* melt-quenched amorphous Ta-Bi-O (cation ratio Ta:Bi = 53:47): r²SCAN+rVV10 (remark: a learned potential made the glass) mean Born charge (Bi) 4.39 e, mean Born charge (O) -2.61 e, mean Born charge (Ta) 6.07 e
* amorphous Ge43Se40Te17: r²SCAN+rVV10 (remark: a learned potential made the glass) mean Born charge (Ge) 2.20 e, mean Born charge (Se) -1.81 e, mean Born charge (Te) -1.34 e
* melt-quenched amorphous Lu/Ti-doped HfO2 (12 cation % Lu and 8 cation % Ti): r²SCAN+rVV10 (remark: a learned potential made the glass) density 9.24 g/cm³
* amorphous Si95Sr5 oxynitride with 48% N: r²SCAN+rVV10 (remark: a learned potential made the glass) electronic dielectric constant 3.07, static dielectric constant 6.74
* melt-quenched amorphous Ti-Nb-La-O (cation ratio Ti:Nb:La = 50:32:18): r²SCAN+rVV10 (remark: a learned potential made the glass) density 4.63 g/cm³
* melt-quenched amorphous ZrSiO4, H interstitial defect (H(i)): hybrid DFT (HSE06) (remark: this method failed its lab check; a learned potential made the glass; the carrier often lies away from the defect) standard deviation over sites of the transition level above valence band (+1/0) 0.23 eV, standard deviation over sites of the transition level above valence band (0/-1) 0.21 eV
* melt-quenched amorphous germanium-antimony-selenium (12 at.% Ge, 19 at.% Sb and 69 at.% Se): r²SCAN+rVV10 (remark: a learned potential made the glass) harmonic heat capacity (500 K) 0.284 J/(g K), harmonic heat capacity (600 K) 0.285 J/(g K)
* melt-quenched amorphous tin-germanium-antimony-sulfur (13 at.% Sn, 20 at.% Ge, 20 at.% Sb and 47 at.% S): r²SCAN with HSE06's shift (remark: a learned potential made the glass) refractive index at 1550 nm 3.493